r²SCAN gives Cl trapped at a vacancy of Si in TiSi2 (space group Fddd) (Cl next to 5 Ti and 9 Si) a nearest Cl–Ti separation of 2.50 Å, a nearest Cl–Si separation of 2.80 Å and a Cl offset from the closest perfect-lattice Si position (a vacancy) of 0.02 Å.
HSE06 on r²SCAN+rVV10 geometries gives a freestanding (001)-oriented monoclinic HfO2 (P21/c) thin film with a thickness of 6 cation layers (after adsorption of 2 H2O per 26 Å² on each of the two surfaces) (remark: not checked against measurements; sensitive to the arrangement of H; the k-mesh can miss a band edge) a depth of the bulk conduction band minimum below the mean vacuum level of the two faces of 1.33 eV.
r²SCAN+rVV10 gives a C atom (in C6H15HfN2; bonded to 3 H and C; 4.1 Å above the adsorbate-free surface's top heavy atom) of the adsorbed product of the step O-Hf(NEtMe)3* → O-Hf(NEtMe)(NMeCHMe)* + HNEtMe (earlier: Hf(NEtMe)4 binds at O-H and loses NEtMe as HNEtMe) on α-cristobalite SiO2(101) with 4.9 single silanols per nm² (coverage 0.61 per nm²) (remark: the product may have lower forms) a C-H bond distance of 1.09 Å and a bond length d(C-C) of 1.52 Å.
r²SCAN+rVV10 predicts that the ligand transfer F* + BCl3 → Cl* + BFCl2, which hands Cl to a top Al atom (originally bonded to 3 O and 3 F; already with 2 Cl in place of as many F) on fluorinated α-Al2O3(0001), with 15.3 F per nm² (1.37 nm² cell) (remark: a surface atom is also pulled from its site; the product has a lower form) has a length of the newly formed Cl-Al bond in the product of 2.07 Å.
transition-state theory on r²SCAN on r²SCAN+rVV10 geometries predicts that one CO2 molecule in organosilicate glass (SiCOH) with CH3/Si = 1/3 (Si30C10O55H30 model) (remark: not checked against measurements; the glass is a bond-switching model; uncertain by an order of magnitude or more; a real film may be far more permeable; in some cells one of the path's saddles is unconfirmed, so the barrier may be too low) has a log10 of the permeability coefficient in mol/(m·s·Pa) at infinite dilution and 200 °C, median over 5 simulation cells of -21.1 and a log10 of the permeability coefficient in mol/(m·s·Pa) at infinite dilution and 400 °C, median over 5 simulation cells of -19.2.
HSE06 on r²SCAN geometries predicts that an O atom (bonded to 1 In, 1 Ga and 1 Zn; 2.96 Å from the defect) at an O vacancy (charge +2; the missing O was bonded to 3 In and 1 Zn; nearest metals In at 2.4 Å, In at 2.6 Å, Zn at 2.8 Å, In at 3.2 Å and Zn at 3.3 Å) in InGaZnO4 (amorphous, low density, 5.24 g/cm³) (remark: such values missed their lab check; a learned potential made the glass; includes a lasting rearrangement of the glass) has a ¹⁷O NMR quadrupolar coupling parameter C_Q of 5.18 MHz.
PBEsol on r²SCAN+rVV10 geometries predicts that In-for-Ga substitution at the (21-30) 180° domain wall of wurtzite-structure GaN (IDB* inversion domain boundary, kinks every 2½ unit cells, wall step by motion of these kinks, defect charge 0, 1 defect per 87 Å² of wall) (remark: not checked against measurements) has a binding energy between defect and domain wall, Eb > 0 for attraction of 0.015 eV and a magnitude of the defect energy difference between the two domains of 0.000 eV.
rev-vdW-DF2 predicts that Sb substituting for one Si atom in the top layer of the Ni/Si-terminated NiSi(111) surface (unit cell with b < a < c) (remark: this method missed its lab check on pure metals) has a reaction energy of Sb-for-Si substitution by SbH3 gas, with 3/2 H2(g) and solid Si as by-products of -2.09 eV and a ΔE_seg (this site minus the equivalent site at 4.9 Å depth) of -2.07 eV.
HSE06 predicts that the F-decorated N dangling bond at an Si–N–Si site close to the Si4O5N2-on-Si(001) interface (z = 4.5 Å into amorphous Si4O5N2, with z = 0 at interface 2) (remark: one site in one model) has a total spin magnetic moment (q = 0) of 0.00 μB, a closest-neighbor bond length of the F atom, to N, charge state 0 of 1.43 Å and an IAO charge of the F atom, charge state 0 of -0.23 e.
r²SCAN gives an O atom (bonded to 2 In and 1 Ga; 2.20 Å from the defect) at interstitial H (charge -1; as H on metal; nearest metals Ga at 1.8 Å, In at 1.9 Å, Ga at 2.8 Å, In at 3.1 Å and In at 3.3 Å) in In-Ga-Zn oxide (amorphous, 2:2:1 metal atomic ratio) (remark: such values missed their lab check; a learned potential made the glass; usually not the lowest form at this charge) a ¹⁷O NMR quadrupolar coupling parameter C_Q of 4.36 MHz and a quadrupolar asymmetry of 0.52.
HSE06-D3(BJ)//r²SCAN+rVV10 with a ωB97M-V cluster correction predicts that the reaction H* + H* → H2(g) (recombinative desorption) at the two atoms of one dimer (Ge-H and Ge-H) on H-terminated Ge(001)-(2×1) under +1.5% in-plane strain (A = 2.64 nm² per surface cell) (remark: not checked against measurements) has a reaction energy including product desorption of 1.51 eV, a reaction energy, final state = products on the surface before desorption of 1.42 eV and an energy required to desorb the gaseous product of 0.08 eV.
RPBE//r²SCAN+rVV10 gives the reaction HF(g) → F(surface) + 1/2 H2(g) on initially bare Si(100), with buckled dimers (p(2×2)), after adsorbing 10.2 F per nm² (1.18 nm² cell) (remark: r2SCAN+rVV10 missed its lab check on metals; a rebuilt layer, which a real surface needn't reach) a mean ΔE_rxn from zero up to this coverage of -1.43 eV.
r²SCAN on HSE06 geometries gives N on O's site next to a vacancy of Zn in wurtzite ZnO (space group P63mc) (charge +1, spin 1, about C1 symmetry, nucleus: O with 1 N at 1.24 Å, part of the defect, 1.24 Å from the atom with the most spin) (remark: in a test radical the isotropic part was over 25% off the all-electron value) a ¹⁷O isotropic hyperfine coupling constant of -53.5 MHz and a uniaxial hyperfine constant b of the oxygen-17 nucleus (A∥ = a + 2b) of 38.6 MHz.
LC-ωPBE-D3(BJ)/SMD//B3LYP-D4 gives the oxidation of the Si-Si linkage in Si(SiH3)2(OH)-SiH3 (a molecular model of silicon) in aqueous media with H2O2 as the oxidant (no further explicit waters, etchant at 1 mol/L, one-step oxidation) (remark: this method missed its lab check) a free energy of the pre-reaction complex with respect to the isolated reactants at 25 °C of 22.0 kJ/mol and a G(product complex) − G(separated reactants) at 25 °C of -499.3 kJ/mol.
rev-vdW-DF2//r²SCAN+rVV10 gives the reaction MoCl5 → MoCl4* + Cl* at a full inhibitor layer of trimethoxy(propyl)silane (bound by Si(nPr)(OMe)3 → SiC6H15O3* + ½ H2; 1.9 per nm²) on bare Ru(0001) (1.57 nm² cell) (remark: not checked against measurements; an unconfirmed saddle; its electronic state is in doubt; the inhibitors move aside, over an unknown barrier) an Ea from the adsorbed state of 0.11 eV.
r²SCAN + Boltzmann transport with a constant mean free path predicts that orthorhombic Y3Ru (space group Pnma) (DFT-r2SCAN optimised structure, c0 < a0 < b0) (remark: not checked against measurements) has an orbital MR (B ⊥ I, Bλ = 100 T nm, three-axis average) of 4.6 %, an orbital MR (B ⊥ I, Bλ = 1000 T nm, three-axis average) of 100 %, an orbital LMR at B × MFP = 100 T nm (mean of three axes) of 2.7 % and an orbital LMR at B × MFP = 1000 T nm (mean of three axes) of 44 %.
r²SCAN+rVV10 gives the band of the rock of CH3 bonded to N (mixed with the antisymmetric Hf-N stretch of N bonded to two C and Hf; the 3rd highest in wavenumber of 3 such; 2 modes per cell) at the reacting site after the step N-H* + Hf(NMe2)4 → N-Hf(NMe2)3* + HNMe2 on β-Si3N4(0001) with surface densities of 6.0 nm⁻² for NH2 and 6.0 nm⁻² for NH (in-plane cell area of 1.5 nm²) (remark: such values missed their lab check in r2SCAN+rVV10; the product may have lower forms) an intensity-weighted ⟨ν̃_harm⟩ of 517 cm⁻¹ and a harmonic vibrational frequency upon H-to-D isotopic substitution of 450 cm⁻¹.
transition-state theory on optB88-vdW//r²SCAN+rVV10 gives tetrakis(dimethylamido)zirconium adsorbed on a full inhibitor layer of (dimethylamino)trimethylsilane (bound by SiMe3(NMe2) → SiC5H14N* + ½ H2; 2.0 per nm²) on W (110), bare (surface cell area 1.48 nm², p = 10 Pa) (remark: not checked against measurements; with estimated vibrations) a lg θeq for molecular adsorption at 250 °C, with no reactions considered of -7.2.
optB88-vdW//rev-vdW-DF2 gives *CH3NH2 → *CH2NH2 + *H on the Hf/N-terminated HfN(100) facet (remark: not checked against measurements; the program warned about an electronic state) a reaction energy with each species adsorbed separately of -0.23 eV.
r²SCAN+rVV10 predicts that O-covered Cu(110) at a coverage of 16.7 O atoms/nm², starting from the clean surface (surface area of 0.72 nm² per cell) (remark: a rebuilt layer, which a real surface needn't reach; r2SCAN+rVV10's magnetism here may be an artefact) has a number of cleaved back bonds in the supercell of 46.
one-shot HSE06 on r²SCAN+rVV10 orbitals and geometries predicts that a freestanding (100)-oriented monoclinic Hf0.5Zr0.5O2 (P21/c) thin film with a thickness of 6 cation layers (alternating Hf/Zr layers, coverage of 3 H2O per 27 Å² surface cell on each side) (remark: this method missed its lab check; some molecules are loosely bound and turn easily; sensitive to the arrangement of H; the k-mesh can miss a band edge) has an average bulk-referenced IP of the two surfaces of 7.25 eV.
ωB97M-V//ωB97X-D3(BJ) gives gaseous Hf(NEtMe)⁺ (singlet, cation of: (ethylmethylamido)hafnium) a singlet–triplet electronic energy gap (ET − ES) of 0.60 eV.
HSE06 gives a stack of SiO2 on the polar faces of GaN (SiO2/Ga-polar GaN (0001) interface, interface 1) (remark: one small model of the interface; this method missed its lab check) a valence band offset, E_VBM(GaN) − E_VBM(a-SiO2) of 1.04 eV and a conduction band offset (CBO) of amorphous SiO2 relative to GaN, positive if the amorphous SiO2 CBM is higher of 3.22 eV.
detailed balance with unit sticking on r²SCAN+rVV10//rev-vdW-DF2 predicts that SiFI3 adsorbed on Si-terminated hexagonal MoSi2(10-11) (remark: the same calculation in rev-vdW-DF2 missed its lab check on binding energies) has a log10 of the desorption rate constant in s⁻¹ at 200 °C of 10.6, a log10 of the desorption rate constant in s⁻¹ at 300 °C of 11.7 and a log10 of the desorption rate constant in s⁻¹ at 400 °C of 12.4.
HSE06 gives C on Si's site near the interface of nitrided SiO2 on the polar faces of 4H-SiC (5.8 Å into the 4H-SiC from interface 1, the Si face, (0001), of 4H-SiC against nitrided SiO2, at a site bonded to 4 C) (remark: one site in one model) a total spin magnetic moment (q = 0) of 0.00 μB, a C–C bond length, the shortest bond of the C atom, in charge state 0 of 1.633 Å and an IAO charge of the C atom, charge state 0 of 0.09 e.
HSE06 gives interstitial Fe in zinc-blende BP (space group F-43m) a minimum Fe–B interatomic distance in charge state +1 of 2.03 Å and a minimum Fe–B interatomic distance in charge state 0 of 2.01 Å.
ωB97M-V//PBE0-D3(BJ) predicts that the gas-phase reaction [SnI2]2 → 2 SnI2 has a dissociation enthalpy ΔH at 298 K of 106.9 kJ/mol, a reaction Gibbs energy, ΔrG, at T = 298 K and p = 1 bar of 53 kJ/mol, a reaction Gibbs energy, ΔrG, at T = 500 K and p = 1 bar of 13 kJ/mol and a reaction Gibbs energy, ΔrG, at T = 700 K and p = 1 bar of -28 kJ/mol.
LAK on r²SCAN geometries predicts that an In atom (neighbours O at 2.09, 2.14, 2.18, 2.19, 2.28 and 2.35 Å; nearest metal Ga at 3.02 Å; 5.27 Å from the defect) at an O vacancy (charge +1; the missing O was bonded to 3 In; nearest metals In at 2.0 Å, In at 2.1 Å, In at 2.5 Å, Ga at 3.4 Å and In at 3.4 Å) in In-Ga-O in the amorphous phase (In:Ga at. ratio 1:1) (remark: a learned potential made the glass; this form is never the stable one in HSE06) has a s-orbital spin population in the atom's PAW sphere of 0.001 electrons, a p-projected spin density integrated over the atomic PAW sphere of 0.000 electrons and a d-orbital spin population in the atom's PAW sphere of 0.000 electrons.
RPBE on rescaled r²SCAN geometries predicts that a freestanding [0001]-oriented nanowire, 0.45 nm in diameter, of hexagonal dipalladium silicide (space group P-62m) (4 atoms/cell, cell formula Pd2Si2) (remark: not checked against measurements; partly reconstructed from the ideal cut) has an energy per atom relative to the bulk crystal at 0 K (excess atoms referenced to diamond-structure Si) of 1.082 eV/atom and an excess energy per unit nominal surface area at 0 K with diamond-structure silicon as the reference for surplus atoms of 1.35 J m⁻².
B2GP-PLYP-D3(BJ)//ωB97X-D3(BJ) predicts that gaseous Nb(NtBu)F (name: (tert-butylimido)fluoroniobium) (remark: the singlet is spin-contaminated, so the true gap is probably about twice this) has an Eel(S = 0) − Eel(S = 1) of 0.17 eV.
LAK on r²SCAN geometries gives an In atom (bonded to 5 O; 2.83 Å from the defect) at interstitial H (charge -1; as H on metal; nearest metals Zn at 1.7 Å, Zn at 1.7 Å, In at 2.8 Å, Ga at 3.0 Å and Zn at 3.4 Å) in In-Ga-Zn oxide (amorphous, 1:1:4 metal atomic ratio) (remark: such values missed their lab check, which had only other elements; a learned potential made the glass; usually not the lowest form at this charge; the sign means little, as η is near 1) a ¹¹⁵In nuclear quadrupole coupling constant (C_Q) of -220 MHz.
r²SCAN gives an O atom (bonded to 2 Ga and 1 Zn; 3.20 Å from the defect) at an O vacancy holding two H (charge +2; as one H on metal and a hydroxyl; the missing O was bonded to 3 Ga; nearest metals Ga at 1.6 Å, Ga at 2.0 Å, Ga at 2.3 Å, Zn at 3.1 Å and Ga at 3.2 Å) in amorphous Ga-Zn oxide (Ga:Zn = 2:1) (remark: such values missed their lab check; a learned potential made the glass) a ¹⁷O NMR quadrupolar coupling parameter C_Q of 6.17 MHz and a quadrupolar asymmetry of 0.64.